crystal & space group & case & method & remark & result \\
\hline
ZrSnGe$_2$O$_7$ & #5 & neutral native Sn interstitial (Sn$_{i}$), 33-atom simulation cell & LDA & - & calculated largest energy gap near the Fermi level 1.726 eV; calculated gap between the highest occupied and lowest unoccupied levels 1.726 eV \\
barium chromium sulfide (BaCrS$_2$) & #129 & (100) surface plane, 4.5 Å thick layer & HSE06 & doubtful & electron affinity (EA) 2.83 eV \\
Al$_4$NP$_3$ (11$\bar{2}$0) surface & #160 & 3.7 Å thick layer & HSE06 & - & calculated E$_g$ 3.07 eV \\
intermetallic Mn$_4$Co$_3$Ni & #123 & - & PBEsol & - & average DOS within approximately ±0.4 eV of the Fermi level 0.873 states/eV per atom; spin polarization ratio near the Fermi energy 51.82 %; highest spin moment of any atom 3.138 μB \\
BaRhB & P4/nmm & - & PBEsol & - & average DOS within approximately ±0.4 eV of the Fermi level 0.617 states/eV per atom \\
Pd4Au & Immm & - & r2SCAN & - & average DOS within approximately ±0.4 eV of the Fermi level 1.485 states/eV per atom \\
lanthanum nickel palladium nitride (La$_4$NiPdN$_4$) & #65 & - & PET-OMat-S (machine-learned potential) & - & incompressibility 106 GPa \\
ordered CsMg$_{0.5}$Cd$_{0.5}$P & #115 & neutral P monovacancy (VP), pure-element reservoirs, 24-atom supercell & PBEsol & - & energy of formation 2.61 eV \\
zirconium nickel silicide (ZrNi$_3$Si$_2$) & #191 & - & r2SCAN & - & a-axis length 4.969 Å; c-axis lattice parameter 3.618 Å \\
Sn2ZnO3 & Pmmn & - & LDA & - & calculated E$_g$ 0.81 eV \\
SnGe4Se2Te3 & R3m & Sb substituting for Se (site 1 of 2), 1 in 8 & PET-MAD-S 1.6 (machine-learned potential) & - & energy of substitution 0.79 eV \\
Sc3Pt2Ag3 & P31m & neutral N interstitial, 24-atom cell, from the pure elements & r2SCAN & - & energy of formation -0.41 eV \\
gold gallium telluride (AuGa$_5$Te$_8$) & #5 & substitutional I impurity at the Te site (ITe) (site 2 of 4), site fraction 1/16 & r2SCAN & doubtful & energy of substitution 0.32 eV \\
LiNbO3-type zinc metagermanate & - & substitutional In impurity at the Ge site (InGe), site fraction 1/8 & PBEsol & - & calculated largest energy gap near the Fermi level 1.646 eV; calculated gap between the highest occupied and lowest unoccupied levels 0.000 eV \\
L12 TaIr3 & Pm-3m & In substituting for Ir, 1 in 24 & optB88-vdW & doubtful: it includes the strain energy of another functional's geometry & energy of substitution 1.86 eV \\
intermetallic TiTaNb$_2$Co$_8$ & #156 & - & r2SCAN+rVV10 & doubtful & average DOS within approximately ±0.4 eV of the Fermi level 1.220 states/eV per atom; spin polarization ratio near the Fermi energy -19.55 %; highest spin moment of any atom 1.748 μB \\